Ca4As2Se (I-42d), (112) surface by r²SCAN (remark: may be polar) → surface energy 0.76 J/m²
DyFeSi (P4/nmm, #129) by r²SCAN (remark: 4f moments left out) → largest atomic moment 2.34 μB, magnetisation 0.00 T, size of the spin polarisation at Fermi level 0.00 %, lead of parallel spins over the best other order -11 meV per magnetic atom [experiment: saturation moment per atom = 1.73 μB (PbFCl type)]
Sc2Ir6B (Fm-3m), (111) surface by r²SCAN → work function 5.15 eV
YAl3O6 (C2/c, #15) by r²SCAN → energy of formation -3.45 eV per atom